| crystal | system | theory | mean separation of the defect's sulfur atom from 3 neighbouring silicon atoms [Å] |
|---|---|---|---|
| 4H-SiC | vacancy–S defect pair (V<sub>C</sub>–S<sub>C</sub>), 4H polytype, charge +2, Cs symmetry | RPBE at r2SCAN's lattice | 2.187 |